DFT results

Within RPBE on rescaled rev-vdW-DF2 geometries, In in place of one W atom 4.6 Å below the W(100) surface (remark: the same calculation in rev-vdW-DF2 missed its lab check on pure metals) is found to have a substitution energy of In for W (In referenced to gas-phase InH3 minus 3/2 H2, W to solid W) of 0.67 eV.
one copper atom incorporated on the cobalt sublattice of CoSi2 at 3.8 Å below the silicon-terminated (111) face was studied in rev-vdW-DF2 (remark: this method missed its lab check on pure metals; the thin clean slab is slightly more stable with its upper planes slid), where its reaction energy for substituting Cu for Co, consuming solid Cu and forming ferromagnetic solid Co equals 1.39 eV.
substitutional Al on the Ti site in amorphous Ti35Al15N50 (average over sites) was studied in PBEsol on r2SCAN geometries (remark: not checked against measurements; a learned potential made the glass), where its substitutional formation energy referenced to bulk Al and bulk Ti equals 1.24 eV.
one zinc atom incorporated on the molybdenum sublattice of Mo3Si at 2.4 Å below the silicon-terminated (110) face was studied in rev-vdW-DF2 (remark: this method missed its lab check on pure metals), where its substitution energy of Zn for Mo relative to bulk Zn and bulk Mo equals 1.45 eV and its E_seg (vs. equivalent site 4.1 Å deep, negative when this site is preferred) equals -0.22 eV.
one Ni atom filling a monovacancy 4.0 Å beneath the Rh(110) surface was studied in r2SCAN+rVV10 on rescaled rev-vdW-DF2 geometries (remark: the same calculation in rev-vdW-DF2 missed its lab check on pure metals), where its ΔE_subst with ferromagnetic Ni(s) as source and Rh(s) as sink equals 0.22 eV and its E_seg (vs. equivalent site 5.2 Å deep, negative when this site is preferred) equals 0.02 eV.
Within BEEF-vdW on rescaled rev-vdW-DF2 geometries, one tantalum atom incorporated on the titanium sublattice of Al3Ti at 4.0 Å below the aluminum-terminated (110) face (remark: the same calculation in rev-vdW-DF2 missed its lab check on pure metals) is found to have a substitution energy of Ta for Ti relative to bulk Ta and bulk Ti of 0.23 eV.
Within r2SCAN+rVV10 on rescaled rev-vdW-DF2 geometries, a single Br-for-Si substitution in the terminating Ni/Si plane of NiSi(111) (lattice constants ordered b < a < c) (remark: the same calculation in rev-vdW-DF2 missed its lab check on pure metals; metastable, as the impurity lies lower away from the site) is found to have a substitutional formation energy E_f (μ_Br from gaseous HBr minus 1/2 H2, μ_Si from bulk solid Si) of -0.07 eV and an E_seg (vs. equivalent site 4.9 Å deep, negative when this site is preferred) of -3.49 eV.
Within BEEF-vdW on rescaled rev-vdW-DF2 geometries, one S atom filling a monovacancy 4.6 Å beneath the Mo(100) surface (remark: the same calculation in rev-vdW-DF2 missed its lab check on pure metals) is found to have an energy to replace one molybdenum atom with sulfur, using gaseous H2S minus H2 as the source and solid molybdenum as the sink of 1.84 eV.
one hydrogen atom substituting for silicon in the uppermost plane of the silicon-terminated (112) face of tetragonal WSi2 (H sits at the side of the vacancy, whose formation is included) was studied in rev-vdW-DF2 (remark: this method missed its lab check on pure metals), where its substitution energy (H taken from gaseous ½ H2, Si returned to solid Si) equals 0.38 eV and its E_seg (vs. equivalent site 4.4 Å deep, negative when this site is preferred) equals -1.83 eV.
Mo in place of one Ti atom 4.2 Å below the TiN(100) surface was studied in RPBE on rescaled rev-vdW-DF2 geometries (remark: the same calculation in rev-vdW-DF2 missed its lab check on pure metals), where its substitution energy of Mo for Ti relative to bulk Mo and bulk Ti equals 3.07 eV.
Within BEEF-vdW on rescaled rev-vdW-DF2 geometries, one phosphorus atom incorporated on the titanium sublattice of C54-type TiSi2 at 1.8 Å below the silicon-terminated (111) face (a < b < c setting, P relaxes off-site) (remark: the same calculation in rev-vdW-DF2 missed its lab check on pure metals; the clean surface is partly reconstructed; metastable, as the impurity lies lower away from the site) is found to have a substitution energy of P for Ti (P referenced to gas-phase PH3 minus 3/2 H2, Ti to solid Ti) of 3.11 eV and an E_seg (vs. equivalent site 4.7 Å deep, negative when this site is preferred) of -0.76 eV.
one P atom filling a monovacancy 4.2 Å beneath the Ru(0001) surface was studied in r2SCAN+rVV10 on rescaled rev-vdW-DF2 geometries (remark: the same calculation in rev-vdW-DF2 missed its lab check on pure metals), where its substitution energy of P for Ru (P referenced to gas-phase PH3 minus 3/2 H2, Ru to solid Ru) equals 0.43 eV.
Within BEEF-vdW on rescaled rev-vdW-DF2 geometries, one tin atom incorporated on the tantalum sublattice of TaSi2 at 0.8 Å below the silicon-terminated (10-12) face (Sn shifts off the site during geometry optimization) (remark: the same calculation in rev-vdW-DF2 missed its lab check on pure metals) is found to have a substitution energy referenced to solid α-Sn and solid Ta of 1.57 eV.
B_Rh in RhSi(011) (structure type MnP, Si termination, depth 0.5 Å) (cell edges b₀ < a₀ < c₀, B sits off the site in the optimized structure) was studied in r2SCAN+rVV10 on rescaled rev-vdW-DF2 geometries (remark: the same calculation in rev-vdW-DF2 missed its lab check on pure metals), where its substitution energy of B for Rh (B referenced to gas-phase BH3 minus 3/2 H2, Rh to solid Rh) equals 2.08 eV and its E_seg (vs. equivalent site 3.3 Å deep, negative when this site is preferred) equals -0.60 eV.
Within PBEsol on r2SCAN geometries, Al on Ru's site in amorphous Ru50Zr50 (mean over sites) (remark: not checked against measurements; a learned potential made the glass) is found to have a substitutional formation energy referenced to bulk Al and bulk Ru of -0.48 eV.
Within RPBE on rescaled rev-vdW-DF2 geometries, a single S-for-Co substitution 0.9 Å under the mixed Co–Si termination of CoSi(100) (S shifts off the site during geometry optimization) (remark: the same calculation in rev-vdW-DF2 missed its lab check on pure metals; the clean slab may be magnetic; metastable, as the impurity lies lower away from the site) is found to have an E_f(S_Co) referenced to H2S(g) − H2(g) and to FM bulk Co of 0.62 eV.
Within BEEF-vdW on rescaled rev-vdW-DF2 geometries, Ga-substituted RhAl(110) (one Al replaced in the terminating Al/Rh plane) (remark: the same calculation in rev-vdW-DF2 missed its lab check on pure metals) is found to have a substitution energy of Ga for Al (Ga referenced to gas-phase GaH3 minus 3/2 H2, Al to solid Al) of -1.12 eV and an E_seg (vs. equivalent site 4.3 Å deep, negative when this site is preferred) of -0.61 eV.
S-substituted CoAl(110) (one Al replaced in the terminating Al/Co plane) was studied in RPBE on rescaled rev-vdW-DF2 geometries (remark: the same calculation in rev-vdW-DF2 missed its lab check on pure metals), where its energy to replace one aluminum atom with sulfur, using gaseous H2S minus H2 as the source and solid aluminum as the sink equals 0.71 eV and its E_seg (vs. equivalent site 4.1 Å deep, negative when this site is preferred) equals -2.15 eV.
Within r2SCAN+rVV10 on rescaled rev-vdW-DF2 geometries, Pt_Mo in MoSi2(112) (tetragonal, Si-terminated, site depth 5.0 Å) (remark: the same calculation in rev-vdW-DF2 missed its lab check on pure metals) is found to have a substitution energy of Pt for Mo relative to bulk Pt and bulk Mo of 1.57 eV.
N-terminated ε-TaN(10-11) with one Ta atom 0.6 Å below the surface replaced by P (P shifts off the site during geometry optimization) was studied in r2SCAN+rVV10 on rescaled rev-vdW-DF2 geometries (remark: the same calculation in rev-vdW-DF2 missed its lab check on pure metals), where its substitution energy of P for Ta (P referenced to gas-phase PH3 minus 3/2 H2, Ta to solid Ta) equals 1.12 eV.
Within PBEsol on r2SCAN geometries, substitutional P on the Ta site in amorphous TaN (average over sites) (remark: not checked against measurements; a learned potential made the glass) is found to have a substitutional formation energy referenced to bulk P and bulk Ta of 2.57 eV.
Within PBEsol on r2SCAN geometries, substitutional V on the Ru site in amorphous Ru50Ta50 (average over sites) (remark: not checked against measurements; a learned potential made the glass; only 2 sites gave a value) is found to have a substitutional formation energy referenced to bulk V and bulk Ru of 0.18 eV.
Nb on Ta's site in amorphous Ta36Si14N50 (mean over sites) was studied in RPBE on r2SCAN geometries (remark: not checked against measurements; a learned potential made the glass; only 1 site gave a value), where its substitutional formation energy referenced to bulk Nb and bulk Ta equals 0.01 eV.
one carbon atom incorporated on the nickel sublattice of NiSi2 at 3.8 Å below the silicon-terminated (111) face (C shifts off the site during geometry optimization) was studied in rev-vdW-DF2 (remark: this method missed its lab check on pure metals; a whole plane shifted sideways, so it may depend on the slab's size), where its ΔE_subst with CH4(g) → C + 2 H2(g) as the C source and ferromagnetic Ni(s) as the Ni sink equals 5.00 eV.
the Al-terminated γ-TiAl(110) surface with one topmost-layer Al atom replaced by Ge (indexing convention: 4 atoms per unit cell) was studied in r2SCAN+rVV10 on rescaled rev-vdW-DF2 geometries (remark: the same calculation in rev-vdW-DF2 missed its lab check on pure metals; the slab may have a lower magnetic state), where its substitution energy of Ge for Al relative to bulk Ge and bulk Al equals -0.63 eV and its E_seg (vs. equivalent site 5.5 Å deep, negative when this site is preferred) equals -0.34 eV.
Within RPBE on rescaled rev-vdW-DF2 geometries, Pd in place of one Al atom 4.2 Å below the Al/Ni-terminated NiAl(110) surface (remark: the same calculation in rev-vdW-DF2 missed its lab check on pure metals) is found to have a substitution energy of Pd for Al relative to bulk Pd and bulk Al of 0.77 eV.
substitutional B on one Si site 1.9 Å below the Si-terminated PtSi(011) surface (lattice constants ordered b < a < c) was studied in rev-vdW-DF2 (remark: this method missed its lab check on pure metals), where its substitution energy of B for Si (B referenced to gas-phase BH3 minus 3/2 H2, Si to solid Si) equals 0.31 eV and its E_seg (vs. equivalent site 5.1 Å deep, negative when this site is preferred) equals -0.01 eV.
Within RPBE on rescaled rev-vdW-DF2 geometries, the Ta_Al defect in the topmost plane of the Al-terminated (110) surface of Al3Ta (remark: the same calculation in rev-vdW-DF2 missed its lab check on pure metals) is found to have a substitution energy of Ta for Al relative to bulk Ta and bulk Al of 1.99 eV and an E_seg (vs. equivalent site 5.3 Å deep, negative when this site is preferred) of 0.69 eV.
Within rev-vdW-DF2, H in place of one Al atom in the top plane of the Al-terminated θ-CuAl2(001) surface (H sits at the side of the vacancy, whose formation is included) (remark: this method missed its lab check on pure metals; metastable, as the impurity lies lower away from the site) is found to have a substitution energy (H taken from gaseous ½ H2, Al returned to solid Al) of 0.39 eV and an E_seg (vs. equivalent site 4.7 Å deep, negative when this site is preferred) of -0.94 eV.
Sb_Ir in IrAl(110) (Al/Ir-terminated, site depth 4.4 Å) was studied in rev-vdW-DF2 (remark: this method missed its lab check on pure metals), where its substitution energy of Sb for Ir (Sb referenced to gas-phase SbH3 minus 3/2 H2, Ir to solid Ir) equals 3.23 eV.
Within BEEF-vdW on rescaled rev-vdW-DF2 geometries, I_Ru in RuAl(110) (Al/Ru-terminated, site depth 2.1 Å) (remark: the same calculation in rev-vdW-DF2 missed its lab check on pure metals) is found to have a substitutional formation energy E_f (μ_I from gaseous HI minus 1/2 H2, μ_Ru from bulk solid Ru) of 3.42 eV and an E_seg (vs. equivalent site 4.2 Å deep, negative when this site is preferred) of -0.62 eV.
Br-substituted Al3Sc(111) (one Al replaced in the terminating Al/Sc plane) (Br shifts off the site during geometry optimization) was studied in r2SCAN+rVV10 on rescaled rev-vdW-DF2 geometries (remark: the same calculation in rev-vdW-DF2 missed its lab check on pure metals; metastable, as the impurity lies lower away from the site), where its substitutional formation energy E_f (μ_Br from gaseous HBr minus 1/2 H2, μ_Al from bulk solid Al) equals -0.65 eV and its E_seg (vs. equivalent site 4.9 Å deep, negative when this site is preferred) equals -2.61 eV.